First-principles data

According to PBEsol, a (110)-oriented surface of tetragonal PdY3Zn2 (P4/mmm, #123) (thickness t = 9.9 Å) has a theoretical VBM–CBM gap of 0.00 eV. According to r2SCAN, trigonal Al2NiTi (P3m1, #156) has a theoretical VBM–CBM gap of 0.00 eV. At the HSE06 level, a (100)-oriented surface of tetragonal Br4HK5 (I4/mmm, #139) (thickness t = 9.2 Å) shows a theoretical VBM–CBM gap of 3.81 eV. At the HSE06 level, tetragonal BCaN3Sr2 (P4/mmm, #123) shows a theoretical VBM–CBM gap of 1.75 eV. At the HSE06 level, a (010)-oriented surface of monoclinic MoTa2W4 (Cm, #8) (thickness t = 6.7 Å) shows a theoretical VBM–CBM gap of 0.00 eV. At the HSE06 level, the (11-20) surface of Zr2GaN (R3m) (6.4 Å film) shows a theoretical VBM–CBM gap of 0.00 eV. According to r2SCAN, a (100)-oriented surface of tetragonal Ge2V (I4/mmm, #139) (thickness t = 8.1 Å) (remark: doubtful) has a theoretical VBM–CBM gap of 0.00 eV. At the HSE06 level, monoclinic Ag3BaSb2 (C2/m, #12) shows a theoretical VBM–CBM gap of 0.00 eV. According to HSE06, a (11-20)-oriented surface of trigonal C2Hf2NZr (P-3m1, #164) (thickness t = 8.1 Å) has a theoretical VBM–CBM gap of 0.00 eV. According to r2SCAN0, monoclinic BaO4SrTl4 (P2/m, #10) has a theoretical VBM–CBM gap of 2.97 eV. According to HSE06, rhombohedral Ag2CSc2 (R-3m, #166) has a theoretical VBM–CBM gap of 0.00 eV. At the HSE06 level, monoclinic CsTe2Ti (C2/c, #15) shows a theoretical VBM–CBM gap of 1.90 eV. At the HSE06 level, Pt8Ag3PdGe4 (Cm) shows a theoretical VBM–CBM gap of 0.00 eV. At the PBEsol+DMFT level, a sheet of YFeF6 (C2/m) (2 layers) shows a theoretical VBM–CBM gap of 5.43 eV. According to OFR2, tetragonal NbO6Ta2 (P4_2/mnm, #136) has a theoretical VBM–CBM gap of 0.00 eV. At the TM level, a (11-20)-oriented surface of trigonal Pt3Si3Ti2Zr (P3m1, #156) (thickness t = 6.3 Å) shows a theoretical VBM–CBM gap of 0.00 eV. According to PBEsol, a (11-20)-oriented surface of rhombohedral AuClCsRb (R3m, #160) (thickness t = 9.6 Å) has a theoretical VBM–CBM gap of 2.80 eV. At the LDA level, tetragonal BaOSb2Sr3 (I4mm, #107) shows a theoretical VBM–CBM gap of 0.57 eV. At the HISS level, tetragonal NiO4Sb (I4_1md, #109) (remark: doubtful) shows a theoretical VBM–CBM gap of 1.13 eV. According to LDA, tetragonal Au6NbNi (P4/mmm, #123) has a theoretical VBM–CBM gap of 0.00 eV. At the PBEsol level, a (110) film of Sr4ZnIn (about 8 Å thick) shows a theoretical VBM–CBM gap of 0.00 eV. According to vdW-DF-cx, a (10-10)-oriented surface of trigonal Pb6STe5 (P-3m1, #164) (thickness t = 11.7 Å) has a theoretical VBM–CBM gap of 0.44 eV. According to r2SCAN-L, Z phase (CrNNb) has a theoretical VBM–CBM gap of 0.00 eV. According to r2SCAN, the (110) surface of Pd3CuGa2 (P4/mmm) (6.6 Å film) has a theoretical VBM–CBM gap of 0.00 eV.